HSE06 on r2SCAN geometries predicts that an O atom (bonded to 2 In and 1 Ga; 3.74 Å from the defect) at an O vacancy (charge 0; the missing O was bonded to 1 Ga and 3 Zn; nearest metals Ga at 1.5 Å, Zn at 1.5 Å, Zn at 2.6 Å, Zn at 2.7 Å and Ga at 3.6 Å) in non-crystalline InGaZnO4 (remark: such values missed their lab check; a learned potential made the glass) has a ¹⁷O quadrupole coupling constant (C_Q) of 5.46 MHz.